{"formula": "PrBO3", "sg": "P-1", "xc": "fully quasi-harmonic phonons in HSE06 (with r2SCAN's k-mesh correction)", "directionally averaged coefficient of linear thermal expansion at 300 K from HSE06 within the full quasiharmonic approximation [10⁻⁶/K]": 8.9}